At the LAK on r2SCAN geometries level, an O atom (bonded to 1 In and 2 Ga at 1.83 to 2.10 Å) (the lower in coupling of 2 such) in low-density amorphous InGaZnO<sub>4</sub> (4.75 g/cm³) (non-defective cell, melt-quench realization 6) (remark: such values missed their lab check; a learned potential made the glass) shows a ¹⁷O NMR quadrupolar coupling parameter C_Q of 4.23 MHz.

At the LAK on r2SCAN geometries level, an O atom (bonded to 3 In and 1 Zn; 2.93 Å from the defect) at an O vacancy (charge 0; the missing O was bonded to 3 In and 1 Ga; nearest metals In at 1.3 Å, Ga at 2.0 Å, In at 2.4 Å, In at 2.5 Å and Zn at 3.1 Å) in amorphous In-Ga-Zn oxide (In:Ga:Zn = 1:2:1) (remark: such values missed their lab check; a learned potential made the glass) shows a ¹⁷O NMR quadrupolar coupling parameter C_Q of 2.21 MHz.